Calculated properties

| compound | system | theory | remark | result |
|---|---|---|---|---|
| a free-standing (001) film of 6 cation layers cut from polar orthorhombic (Pca21) Hf0.5Zr0.5O2 | polar axis c, Hf and Zr in alternate planes, 1×2 cell, with 1 × (O²⁻ added on the positive face and O²⁻ taken off on the negative face) per 53 Å² cell | r2SCAN+rVV10 | not checked against measurements; it may have no barrier to the lower form; only metastable | d_1,2 (cation layers numbered from the P+ surface) 2.562 Å; d_2,3 (cation layers numbered from the P+ surface) 2.497 Å; d_3,4 (cation layers numbered from the P+ surface) 2.504 Å; d_4,5 (cation layers numbered from the P+ surface) 2.542 Å; d_5,6 (cation layers numbered from the P+ surface) 2.710 Å |
| free-standing ZrO₂ slab (parent phase: polar orthorhombic Pca21, orientation: (111), cation layers: 8) | polar c axis, OH⁻ groups added to the positive face and H⁺ ions to the negative face, 1 of each per 46 Å² surface cell | r2SCAN+rVV10 | not checked against measurements | d_1,2 (cation layers numbered from the P+ surface) 2.975 Å; d_2,3 (cation layers numbered from the P+ surface) 2.958 Å; d_3,4 (cation layers numbered from the P+ surface) 2.964 Å; d_4,5 (cation layers numbered from the P+ surface) 2.966 Å; d_5,6 (cation layers numbered from the P+ surface) 2.966 Å; d_6,7 (cation layers numbered from the P+ surface) 2.971 Å |
| a free-standing (010) film of 6 cation layers cut from monoclinic (P21/c) HfO2 | with 1 HCl taken up on each face per 26 Å² cell | r2SCAN+rVV10 | not checked against measurements | distance between cation planes 1 and 2, counting inward from the surface (average of top and bottom faces) 2.591 Å; distance between cation planes 2 and 3, counting inward from the surface (average of top and bottom faces) 2.598 Å; distance between cation planes 3 and 4, counting inward from the surface (average of top and bottom faces) 2.586 Å |